DFT results

LaSbO4 (space group Cmmm, #65) by PBEsol -> formation enthalpy -2.3 eV atom⁻¹
TaW5 (space group Cmmm, #65) by optB88-vdW (remark: doubtful: it includes the strain energy of another functional's geometry) -> formation enthalpy -0.1 eV atom⁻¹
Ti3Sn (space group Pm-3n) by MACE-MPA-0 (machine-learned potential) -> formation enthalpy -0.3 eV atom⁻¹
BaAgAuS2 (space group Cmme, #67) by r2SCAN+SOC -> formation enthalpy -1.1 eV atom⁻¹
PtNiAl2 (space group P4/mmm) by PBEsol -> formation enthalpy -0.8 eV atom⁻¹
Ni6SbAs (space group Cmmm, #65) by LDA (remark: doubtful: it includes the strain energy of another functional's geometry) -> formation enthalpy -0.2 eV atom⁻¹
YVCu2Te4 (space group P2/m) by r2SCAN -> formation enthalpy -0.7 eV atom⁻¹
AlAsO4 (space group Cmmm) by RPA@r2SCAN -> formation enthalpy -2.3 eV atom⁻¹; vs experiment: AlAsO4 (P3121): formation enthalpy = -1431.1 kJ/mol (298.15 K)
MnCo2Al3 (space group Cmmm, #65) by HSE06 (remark: not the ground state) -> formation enthalpy -0.3 eV atom⁻¹
HfTiSn2C4 (space group P3m1, #156) by r2SCAN -> formation enthalpy 0.2 eV atom⁻¹
Y5AlN6 (space group Cmmm) by r2SCAN -> formation enthalpy -1.7 eV atom⁻¹
VCr2 (space group C2/m, #12) by MS-B86bl (remark: doubtful: it includes the strain energy of another functional's geometry) -> formation enthalpy 0.0 eV atom⁻¹